Calculated properties

Compound  Symmetry  Functional  Partial DOS of Bi 6s states at E$_{F}$ per eV and Bi atom  Partial DOS of Bi 6p states at E$_{F}$ per eV and Bi atom  Partial DOS of Te 5s states at E$_{F}$ per eV and Te atom  Partial DOS of Te 5p states at E$_{F}$ per eV and Te atom
Bi$_{4}$Te$_{3}$  R$\bar{3}$m  r2SCAN+rVV10  0.004  0.056  0.007  0.010